Computed values

Within r2SCAN meta-GGA, Pb4SiO4Br4 (space group P21/c) is found to have an O 2p electron count per atom (filled states) of 5.0, a centre of gravity of the occupied O 2p states with respect to the top of the valence band of -2.61 eV, a Br 4p electron count per atom (filled states) of 5.4 and a centre of gravity of the occupied Br 4p states with respect to the top of the valence band of -1.22 eV.

PbInI3 (space group R-3) was studied in r2SCAN+rVV10, where its I 5p electron count per atom (filled states) equals 5.3 and its centre of gravity of the occupied I 5p states with respect to the top of the valence band equals -2.43 eV.

Within r2SCAN+rVV10, monoclinic K2CeAcSe4 (space group P2/m, #10) is found to have a K 3p electron count per atom (filled states) of 6.0, a centre of gravity of the occupied K 3p states with respect to the top of the valence band of -14.19 eV, a Ce 5d electron count per atom (filled states) of 1.7, a Ce 4f electron count per atom (filled states) of 1.2, a centre of gravity of the occupied Ce 4f states with respect to the top of the valence band of -0.21 eV and an Ac 6d electron count per atom (filled states) of 1.8.

C10H8Cl3NOS (space group P-1) was studied in r2SCAN+rVV10, where its N 2p electron count per atom (filled states) equals 3.4, its centre of gravity of the occupied N 2p states with respect to the top of the valence band equals -5.64 eV, its S 3p electron count per atom (filled states) equals 4.0, its centre of gravity of the occupied S 3p states with respect to the top of the valence band equals -2.22 eV, its Cl 3p electron count per atom (filled states) equals 5.0 and its centre of gravity of the occupied Cl 3p states with respect to the top of the valence band equals -3.32 eV.

tetragonal La4Sn2N (space group I4/mmm, #139) was studied in r2SCAN meta-GGA, where its Sn 5p electron count per atom (filled states) equals 3.1, its Sn 5p-band center vs. EF (occupied states) equals -1.68 eV, its N 2p electron count per atom (filled states) equals 3.9 and its N 2p-band center vs. EF (occupied states) equals -3.17 eV.

Within r2SCAN meta-GGA, rhombohedral MgHfZr2 (space group R3m, #160) is found to have a Hf 5d electron count per atom (filled states) of 3.0, a Hf 5d-band center vs. EF (occupied states) of -1.56 eV, a Zr 4d electron count per atom (filled states) of 3.2 and a Zr 4d-band center vs. EF (occupied states) of -1.37 eV.

orthorhombic MnCoGe (space group Ima2, #46) was studied in r2SCAN meta-GGA, where its Ge 4p electron count per atom (filled states) equals 3.3 and its Ge 4p-band center vs. EF (occupied states) equals -4.36 eV.

Within r2SCAN meta-GGA, Pa2MgSb2N2 (space group C2/m) is found to have a Sb 5p electron count per atom (filled states) of 3.7, a centre of gravity of the occupied Sb 5p states with respect to the top of the valence band of -2.26 eV, a N 2p electron count per atom (filled states) of 3.8 and a centre of gravity of the occupied N 2p states with respect to the top of the valence band of -4.24 eV.

Within r2SCAN meta-GGA, tetragonal BaCe2MnS5 (space group I4/mcm, #140) is found to have a Ba 5p electron count per atom (filled states) of 6.0, a centre of gravity of the occupied Ba 5p states with respect to the top of the valence band of -13.53 eV, a Ce 5d electron count per atom (filled states) of 1.8, a Ce 4f electron count per atom (filled states) of 1.2, a centre of gravity of the occupied Ce 4f states with respect to the top of the valence band of -0.36 eV and a Mn 3d electron count per atom (filled states) of 5.3.

CePdGa (space group Pnma) was studied in r2SCAN meta-GGA, where its Ga 4s electron count per atom (filled states) equals 1.2, its Ga 4s-band center vs. EF (occupied states) equals -6.36 eV, its Ga 4p electron count per atom (filled states) equals 2.0 and its Ga 4p-band center vs. EF (occupied states) equals -2.25 eV.

Within r2SCAN meta-GGA, tetragonal InGa6 (space group P4/nbm, #125) is found to have a Ga 4p electron count per atom (filled states) of 1.9 and a Ga 4p-band center vs. EF (occupied states) of -3.98 eV.

Within r2SCAN meta-GGA, Hf3Ni2Pd2As4 (space group Pm) is found to have a Hf 5d electron count per atom (filled states) of 3.1, a Hf 5d-band center vs. EF (occupied states) of -3.38 eV, a Ni 3d electron count per atom (filled states) of 8.9, a Ni 3d-band center vs. EF (occupied states) of -2.41 eV, a Pd 4d electron count per atom (filled states) of 9.2 and a Pd 4d-band center vs. EF (occupied states) of -3.79 eV.